DFT results

crystal	symmetry	theory	ΔE_f [eV atom⁻¹]
SrMg3Sn2	C2/m	DFT (r2SCAN)	-0.41